Calculated properties

- GaN4PZn2 (space group I-4, tetragonal), (001) surface plane, terminated by half a layer of N over ZnP, from the bulk band edges: r2SCAN valence band maximum below the vacuum level 7.58 eV
- Zn3(HPO4)(SeO3)2·H2O (space group P-1, triclinic), (011) surface plane, terminated by ZnHSe over O, from the bulk band edges: r2SCAN valence band maximum below the vacuum level 6.86 eV
- Cu2S3SeSnZn (space group P1, triclinic), (11-1) surface plane, terminated by Cu over SnS2, from the bulk band edges: r2SCAN valence band maximum below the vacuum level 5.40 eV
- BaMg2O8P2 (space group R-3, rhombohedral), (01-15) surface plane, terminated by O over O, from the bulk band edges: r2SCAN valence band maximum below the vacuum level 7.88 eV
- cesium pentaborate (CsB5O8) (space group P21/c, monoclinic), (011) surface plane, terminated by B over O, from the bulk band edges: HSE06 valence band maximum below the vacuum level 8.65 eV
- S9Sb8Se3 (space group P-1, triclinic), (011) surface plane, terminated by 2 S over Se, from the bulk band edges: HSE06 valence band maximum below the vacuum level 6.23 eV
- Ba2ClP7 (space group P21/m, monoclinic), (100) surface plane, terminated by Cl over Ba and 2 P, from the bulk band edges: HSE06 valence band maximum below the vacuum level 5.12 eV
- columbite-type magnesium metavanadate, (010) surface plane, terminated by 2 O over 2 O, 2 O and MgV2, from the bulk band edges: r2SCAN valence band maximum below the vacuum level 8.53 eV